FeTcF₆ (P-1) by r2SCAN+U -> mean Bader charge on iron atoms 1.66 e, mean Bader charge on technetium atoms 2.45 e, mean Bader charge on fluorine atoms -0.68 e
Rb₄HfO₄ (P-1) by r²SCAN -> elastic modulus c44 13.5 GPa, elastic modulus c55 13.7 GPa, elastic modulus c66 13.0 GPa, elastic modulus c14 -2.1 GPa, elastic modulus c15 5.9 GPa, elastic modulus c16 -2.3 GPa
C₂H₅N₅ (P3₁) by r2SCAN+rVV10 -> calculated lowest direct bandgap 5.61 eV
KCuPdSe₅ (P2₁/m) by r2SCAN shifted to the HSE06 gap -> index of refraction at 589 nm along a principal axis tilted 24° from a 3.67, refractive index at 589 nm at 37° to the c axis 4.43, real part of the refractive index for E ∥ b at 589 nm 4.82
Ir2PdSn4 (R-3m) by r²SCAN -> maximum ρλ over the transport axes 38.4 ×10⁻¹⁶ Ω m²
Cs₂Ag₂ZrSe₂S₂ (C2) by r2SCAN+rVV10 shifted to the HSE06 gap -> real part of the refractive index for E ∥ b at 589 nm 2.33, n (λ = 589 nm, E nearly ⊥ ab) 2.40, index of refraction at 589 nm along a principal axis tilted 4° from a 2.41
Rb₂Sn₂BiP (P3m1) by r2SCAN+rVV10 -> ε″ (interband, 3 eV) 13, ε″ (interband, 5 eV) 6.5
C15H10ClFO (P-1) by r2SCAN+rVV10 -> C–H nearest-neighbor distance 1.08 angstrom, C–O nearest-neighbor distance 1.23 angstrom, smallest carbon–carbon separation d_min 1.35 angstrom, C–F nearest-neighbor distance 1.35 angstrom, C–Cl nearest-neighbor distance 1.73 angstrom
Cm₂CF₂ (P-3m1) by HSE06 -> calculated lowest direct bandgap 1.75 eV, calculated E_g (with SOC) 1.57 eV
RbBa2IrO4 (I4/mmm) by r²SCAN -> average volume per atom 18.5 Å^3/atom
La4TaN5 (I4) by r²SCAN -> density of states at the Fermi level with spin-orbit coupling 0.32 per eV per atom, SOC-corrected cohesive energy 6.18 eV/atom
KLaTe₂ (R-3m) by r2SCAN+SOC -> split-off energy Δ_so 0.79 eV, hole-band spin splitting 0.00 meV, valence-band spin-splitting strength α_v 0.00 eV Å, conduction-band spin splitting 0.00 meV, conduction-band spin-splitting coefficient α 0.00 eV Å
Ba₂Pt₇O₁₈ (P-1) by r²SCAN -> elastic modulus c45 7.9 GPa, elastic modulus c46 -6.9 GPa, elastic modulus c56 7.8 GPa
Li₃ScU₂S₆ (C2/m) by r²SCAN -> net spin moment 0.50 μ_B/atom
Sr₂YAg₅S₆ (C2/m) by r²SCAN -> r2SCAN band gap without spin-orbit coupling 1.68 eV
Sc₃Ru₂Ag (P4/mmm) by r²SCAN (remark: metallic, and in good metals electrons carry most of the heat) -> B/G ratio 2.36, compressional wave velocity 5.09 km s⁻¹, transverse speed of sound 2.65 km s⁻¹, mean acoustic wave velocity 2.96 km s⁻¹, T_Debye 340 K, theoretical minimum κ_L 0.86 W/(m·K)
Li₄TbY₃S₈ (R-3m) by r2SCAN shifted to the HSE06 gap -> long-wavelength refractive index 2.32, ε_∞ 5.37, refractive index n (λ = 589 nm) 2.43, zero-frequency electronic birefringence Δn(0) 0.089, 589 nm birefringence 0.108, V-number 15
BaAsTeO6 (P312) by r²SCAN -> plasma frequency ω_p 1.20 eV, root mean square (RMS) electron velocity on the Fermi surface 1.54 ×10⁵ m/s, electrical resistivity times electron MFP 65.9 ×10⁻¹⁶ Ω m², lowest Drude plasma frequency 0.40 eV, highest plasma frequency ω_p in any direction 1.45 eV, ρ_0λ along the best axis 46.0 ×10⁻¹⁶ Ω m²
Ti₂WC₃ (C2/m) by r²SCAN -> V_zz at the W nucleus -5.48 ×10²¹ V/m², EFG asymmetry parameter η at the W site 0.03
C-type iron(III) metaphosphate by r2SCAN+U shifted to the HSE06 gap -> long-wavelength refractive index 1.67, ε_∞ 2.78, refractive index n (λ = 589 nm) 1.69, zero-frequency electronic birefringence Δn(0) 0.024, 589 nm birefringence 0.026, V-number 34
RbCuPS4 (I4/mcm) by r2SCAN+rVV10 shifted to the HSE06 gap -> calculated optical absorption onset relative to E_g 0.05 eV, photon energy at which the direct absorption coefficient reaches 10 μm⁻¹ 1.99 eV, α_direct at λ = 589 nm 66 per μm, ideal PCE at 0.5 μm absorber thickness (direct transitions only) 12.7 %
CuC10N2H6Br6 (P-1) by r2SCAN+rVV10 shifted to the HSE06 gap -> 589 nm refractive index along an indicatrix axis inclined at 44° to b 1.81, refractive index at 589 nm at 31° to the c axis 1.89, index of refraction at 589 nm along a principal axis tilted 36° from a 2.15
Sc₆SeO₁₂ (R-3) by r²SCAN -> electron effective mass in the ab plane 1.4 m_0, conduction-band effective mass along c 4.9 m_0
NaHf₂Te₄ (P2/m) by r2SCAN+rVV10 -> partial DOS of Hf 5d states at E_F per eV and Hf atom 0.95, partial DOS of Te 5s states at E_F per eV and Te atom 0.005, partial DOS of Te 5p states at E_F per eV and Te atom 0.097